First-principles data

GGA-PBE run on dolomite-type SrSn(BO3)2 finished: net magnetization = 0.00 Bohr magnetons per atom
r²SCAN+rVV10 run on ordered Rb0.2K0.8Cl (I4/m, No. 87) finished: net magnetization = 0.00 Bohr magnetons per atom
r²SCAN run on LaScTeSe2 (Pnma) finished: net magnetization = 0.00 Bohr magnetons per atom
r²SCAN run on tetragonal Lu2Ge2O7 finished: net magnetization = 0.00 Bohr magnetons per atom
r²SCAN run on Fe9Co7 (Pm-3m, No. 221) finished: net magnetization = 2.41 Bohr magnetons per atom
r²SCAN run on Li2MgCl4 (Imma) finished: net magnetization = 0.00 Bohr magnetons per atom
r²SCAN run on Ca2Hf7O16 (R-3) finished: net magnetization = 0.00 Bohr magnetons per atom
r²SCAN+rVV10 run on PbLa3Se3 (C2, No. 5) finished: net magnetization = 0.00 Bohr magnetons per atom
r²SCAN+rVV10 run on CaIn2As2 (P6_3/mmc, No. 194) finished: net magnetization = 0.00 Bohr magnetons per atom
HSE run on LiOCN (R3m, No. 160) finished: net magnetization = 0.00 Bohr magnetons per atom
r²SCAN+rVV10 run on AcSn2Br7 (Pm, No. 6) finished: net magnetization = 0.00 Bohr magnetons per atom
r²SCAN+U run on Sr3LaFe4O12 (R-3c, No. 167) finished: net magnetization = 0.85 Bohr magnetons per atom
r²SCAN run on CaNiIn2 (Cmcm, No. 63) finished: net magnetization = 0.00 Bohr magnetons per atom
r²SCAN run on MoSiAs (P4/nmm, No. 129) finished: net magnetization = 0.00 Bohr magnetons per atom
r²SCAN+rVV10 run on La2CrN4 (P2_1/m, No. 11) finished: net magnetization = 0.00 Bohr magnetons per atom
r²SCAN+U run on Li4Ni3Fe4O11 (C2/m, No. 12) finished: net magnetization = 0.00 Bohr magnetons per atom